Computed values

Q: What does RPBE-D3//r2SCAN+rVV10 give for tricarbonyl(1,3-cyclohexadiene)ruthenium adsorbed on α-cristobalite SiO2(101) with 2.4 OSiMe3 and 2.4 OH per nm² (molecular adsorption, coverage 0.61 nm⁻²) (remark: not checked against measurements; distant slab atoms move, so it may depend on the cell's size; one of several forms of this termination)?
A: The ΔE<sub>ads</sub> (negative means binding) is -0.57 eV.

Task: estimate the RPBE-D3//r2SCAN+rVV10 result for atomic Cl adsorbed on Ge(100)-(2×1), with one Cl on each dimer atom (θ = 0.78 nm⁻²) (remark: not checked against measurements; a self-trapped state could be lower; the gap nearly closes, so it's sensitive to the cell and method; a bond of the surface opens).
Answer: ΔE<sub>ads</sub> (negative means binding) -1.54 eV and energy of adsorption from half an isolated Cl<sub>2</sub> molecule -0.25 eV

Q: What does r2SCAN+rVV10 give for EtOH adsorbed on bare α-MoO3(010) (molecular adsorption, coverage 0.77 nm⁻²)?
A: The ΔE<sub>ads</sub> (negative means binding) is -0.41 eV.

Task: estimate the r2SCAN+rVV10 result for Hf(OEt)4 adsorbed on Si(100)-(2×1), with one OH and one H on each dimer, and every OH on the same side of the row (molecular adsorption, coverage 0.42 nm⁻²) (remark: not checked against measurements; partly dissociated, with a bond stretched by over 18%; counts from the monomer, though the vapour can be largely dimers; a bond of the surface opens).
Answer: ΔE<sub>ads</sub> (negative means binding) -1.57 eV